Q: What does r²SCAN shifted to the HSE06 gap give for Mg4B2S6O25 in P-3?
A: The lowest photon energy with direct absorption coefficient α_dir ≥ 1 μm⁻¹ is 9.42 eV, the calculated optical absorption onset relative to Eg is 1.20 eV, the lowest photon energy with direct absorption coefficient α_dir ≥ 10 μm⁻¹ is 10.21 eV, the direct optical absorption coefficient α at λ = 589 nm is 0.00 per μm and the ideal PCE at 0.5 μm absorber thickness (direct transitions only) is 0.0 %.